DFT results

Formula  Case  Functional  Calculated smallest valence-to-conduction band separation at the same k-point [eV]
cubic perovskite cesium calcium chloride  on the r2SCAN+rVV10 structure  LC-ωPBE  12.41